{"formula": "tetragonal ZnMnTe₂", "sg": "P-4m2", "case": "temperature: 300", "xc": "HSE06", "4-phonon scattering normalised by total scattering for heat-transporting modes at 300 K (phonon Boltzmann equation, HSE06 hybrid DFT) [%]": 22.0, "mean free path above which phonons carry half of the heat at 300 K (Boltzmann transport, HSE06) [nm]": 228.6}
{"formula": "BaMn2O(AsO4)2", "sg": "C2", "case": "temperature: 300", "xc": "HSE06", "4-phonon scattering normalised by total scattering for heat-transporting modes at 300 K (phonon Boltzmann equation, HSE06 hybrid DFT) [%]": 7.8, "mean free path above which phonons carry half of the heat at 300 K (Boltzmann transport, HSE06) [nm]": 20.5}
{"formula": "cubic GeSe₂", "sg": "Fd-3m", "case": "temperature: 300", "xc": "HSE06", "4-phonon scattering normalised by total scattering for heat-transporting modes at 300 K (phonon Boltzmann equation, HSE06 hybrid DFT) [%]": 4.2, "mean free path above which phonons carry half of the heat at 300 K (Boltzmann transport, HSE06) [nm]": 28.9}
{"formula": "orthorhombic BaCu₂O₃", "sg": "Cmmm", "case": "temperature: 300", "xc": "HSE06", "4-phonon scattering normalised by total scattering for heat-transporting modes at 300 K (phonon Boltzmann equation, HSE06 hybrid DFT) [%]": 7.6, "mean free path above which phonons carry half of the heat at 300 K (Boltzmann transport, HSE06) [nm]": 12.2}
{"formula": "triclinic AgCrF₆", "sg": "P-1", "case": "temperature: 300", "xc": "HSE06", "4-phonon scattering normalised by total scattering for heat-transporting modes at 300 K (phonon Boltzmann equation, HSE06 hybrid DFT) [%]": 26.3, "mean free path above which phonons carry half of the heat at 300 K (Boltzmann transport, HSE06) [nm]": 7.6}
{"formula": "monoclinic Li₄MnGeO₆", "sg": "C2", "case": "temperature: 300", "xc": "HSE06", "4-phonon scattering normalised by total scattering for heat-transporting modes at 300 K (phonon Boltzmann equation, HSE06 hybrid DFT) [%]": 15.3, "mean free path above which phonons carry half of the heat at 300 K (Boltzmann transport, HSE06) [nm]": 28.0}
{"formula": "AgCoF6", "sg": "P-1", "case": "temperature: 300", "xc": "HSE06", "4-phonon scattering normalised by total scattering for heat-transporting modes at 300 K (phonon Boltzmann equation, HSE06 hybrid DFT) [%]": 22.6, "mean free path above which phonons carry half of the heat at 300 K (Boltzmann transport, HSE06) [nm]": 13.9}
{"formula": "V2O3(OH)2", "sg": "C2/m", "case": "temperature: 300", "xc": "HSE06+D3", "4-phonon scattering normalised by total scattering for heat-transporting modes at 300 K (phonon Boltzmann equation, HSE06 hybrid DFT) [%]": 22.5, "mean free path above which phonons carry half of the heat at 300 K (Boltzmann transport, HSE06) [nm]": 49.3}
{"formula": "rhombohedral Si₈Te₇Se", "sg": "R3m", "case": "temperature: 300", "xc": "HSE06", "4-phonon scattering normalised by total scattering for heat-transporting modes at 300 K (phonon Boltzmann equation, HSE06 hybrid DFT) [%]": 8.7, "mean free path above which phonons carry half of the heat at 300 K (Boltzmann transport, HSE06) [nm]": 28.9}
{"formula": "orthorhombic CaMnO₃", "sg": "Pnma", "case": "temperature: 300", "xc": "HSE06", "4-phonon scattering normalised by total scattering for heat-transporting modes at 300 K (phonon Boltzmann equation, HSE06 hybrid DFT) [%]": 6.8, "mean free path above which phonons carry half of the heat at 300 K (Boltzmann transport, HSE06) [nm]": 35.8}
{"formula": "orthorhombic MgFeGaO₄", "sg": "Imma", "case": "temperature: 300", "xc": "HSE06", "4-phonon scattering normalised by total scattering for heat-transporting modes at 300 K (phonon Boltzmann equation, HSE06 hybrid DFT) [%]": 4.1, "mean free path above which phonons carry half of the heat at 300 K (Boltzmann transport, HSE06) [nm]": 150.2}
{"formula": "σ-Ni₂P₂O₇", "sg": "P2₁/c", "case": "temperature: 300", "xc": "HSE06", "4-phonon scattering normalised by total scattering for heat-transporting modes at 300 K (phonon Boltzmann equation, HSE06 hybrid DFT) [%]": 17.0, "mean free path above which phonons carry half of the heat at 300 K (Boltzmann transport, HSE06) [nm]": 14.8}